At the DFT (r2SCAN) level, tetragonal W4SiB [No. 124] shows a W 5d electron count per atom (filled states) of 5.0, a tungsten 5d band centre (filled states only, Fermi level at zero) of -3.43 eV, a Si 3p electron count per atom (filled states) of 2.8, a silicon 3p band centre (filled states only, Fermi level at zero) of -5.61 eV, a B 2p electron count per atom (filled states) of 2.6 and a boron 2p band centre (filled states only, Fermi level at zero) of -4.88 eV.
At the r2SCAN+rVV10 level, rhombohedral YAg2KBr6 [No. 146] shows a K 3p electron count per atom (filled states) of 6.0, a centre of gravity of the occupied K 3p states with respect to the top of the valence band of -12.84 eV, an Ag 4d electron count per atom (filled states) of 9.9, a centre of gravity of the occupied Ag 4d states with respect to the top of the valence band of -2.31 eV, an Y 4d electron count per atom (filled states) of 1.6 and a Br 4p electron count per atom (filled states) of 5.5.
According to r2SCAN+rVV10, rhombohedral CoY7I12 [No. 148] has an Y 4d electron count per atom (filled states) of 2.0, a Co 3d electron count per atom (filled states) of 7.8, a centre of gravity of the occupied Co 3d states with respect to the top of the valence band of -1.65 eV, an I 5p electron count per atom (filled states) of 5.3 and a centre of gravity of the occupied I 5p states with respect to the top of the valence band of -4.24 eV.
At the DFT (r2SCAN) level, hexagonal Ru3LuB2 [No. 191] shows a Lu 5d electron count per atom (filled states) of 2.0, a lutetium 5d band centre (filled states only, Fermi level at zero) of -2.48 eV, a Lu 4f electron count per atom (filled states) of 14, a lutetium 4f band centre (filled states only, Fermi level at zero) of -4.48 eV, a Ru 4d electron count per atom (filled states) of 7.2 and a ruthenium 4d band centre (filled states only, Fermi level at zero) of -2.71 eV.
At the DFT (r2SCAN) level, tetragonal CuPtTi [No. 107] shows a Ti 3d electron count per atom (filled states) of 2.9, a titanium 3d band centre (filled states only, Fermi level at zero) of -2.62 eV, a Pt 5d electron count per atom (filled states) of 9.0, a platinum 5d band centre (filled states only, Fermi level at zero) of -4.01 eV, a Cu 3d electron count per atom (filled states) of 9.7 and a copper 3d band centre (filled states only, Fermi level at zero) of -3.31 eV.
According to r2SCAN+rVV10, La2RhSe [Cmcm] has a Se 4p electron count per atom (filled states) of 4.5 and a selenium 4p band centre (filled states only, Fermi level at zero) of -4.27 eV.
According to DFT (r2SCAN), Zr2Ni3Ge [P63/mmc] has a Ge 4p electron count per atom (filled states) of 3.3 and a germanium 4p band centre (filled states only, Fermi level at zero) of -4.09 eV.
According to r2SCAN+rVV10, monoclinic C8H20Br2CoN4O4 [No. 14] has a C 2p electron count per atom (filled states) of 2.9, a centre of gravity of the occupied C 2p states with respect to the top of the valence band of -5.23 eV, an O 2p electron count per atom (filled states) of 4.5, a centre of gravity of the occupied O 2p states with respect to the top of the valence band of -4.90 eV, a Br 4p electron count per atom (filled states) of 5.6 and a centre of gravity of the occupied Br 4p states with respect to the top of the valence band of -1.57 eV.
According to DFT (r2SCAN), rhombohedral Pd9CaSr2 [No. 166] has a Pd 4d electron count per atom (filled states) of 9.5 and a palladium 4d band centre (filled states only, Fermi level at zero) of -2.47 eV.
According to r2SCAN+U, CsRbNpBr6 [P-31c] has a Cs 5p electron count per atom (filled states) of 6.0, a centre of gravity of the occupied Cs 5p states with respect to the top of the valence band of -6.70 eV, a Rb 4p electron count per atom (filled states) of 6.0, a centre of gravity of the occupied Rb 4p states with respect to the top of the valence band of -9.56 eV, a Np 6d electron count per atom (filled states) of 2.2 and a Np 5f electron count per atom (filled states) of 3.8.
According to DFT (r2SCAN), cubic Yb [No. 229] has an Yb 5d electron count per atom (filled states) of 1.5, an ytterbium 5d band centre (filled states only, Fermi level at zero) of -1.16 eV, an Yb 4f electron count per atom (filled states) of 13.8 and an ytterbium 4f band centre (filled states only, Fermi level at zero) of -0.35 eV.
According to DFT (r2SCAN), tetragonal Pt4TiSr2Ge3 [No. 115] has a Ge 4p electron count per atom (filled states) of 3.1 and a germanium 4p band centre (filled states only, Fermi level at zero) of -3.61 eV.
At the DFT (r2SCAN) level, monoclinic Ga2Bi5O12 [No. 12] shows a Bi 6s electron count per atom (filled states) of 1.6, a bismuth 6s band centre (filled states only, Fermi level at zero) of -8.56 eV, a Bi 6p electron count per atom (filled states) of 1.2, a bismuth 6p band centre (filled states only, Fermi level at zero) of -4.11 eV, a Ga 4s electron count per atom (filled states) of 0.5 and a gallium 4s band centre (filled states only, Fermi level at zero) of -5.95 eV.
According to DFT (r2SCAN), monoclinic Au2Y6S [No. 14] has an Y 4d electron count per atom (filled states) of 2.0, an yttrium 4d band centre (filled states only, Fermi level at zero) of -1.72 eV, an Au 5d electron count per atom (filled states) of 9.5, a gold 5d band centre (filled states only, Fermi level at zero) of -5.12 eV, a S 3p electron count per atom (filled states) of 4.6 and a sulfur 3p band centre (filled states only, Fermi level at zero) of -5.06 eV.
At the DFT (r2SCAN) level, rhombohedral PtMgLa2O6 [No. 148] shows an O 2p electron count per atom (filled states) of 4.9 and a centre of gravity of the occupied O 2p states with respect to the top of the valence band of -3.02 eV.
At the DFT (r2SCAN) level, tetragonal Al5ScY4 [No. 123] shows an Y 4d electron count per atom (filled states) of 2.2, an yttrium 4d band centre (filled states only, Fermi level at zero) of -2.15 eV, a Sc 3d electron count per atom (filled states) of 1.9, a scandium 3d band centre (filled states only, Fermi level at zero) of -1.91 eV, an Al 3p electron count per atom (filled states) of 2.2 and an aluminum 3p band centre (filled states only, Fermi level at zero) of -2.38 eV.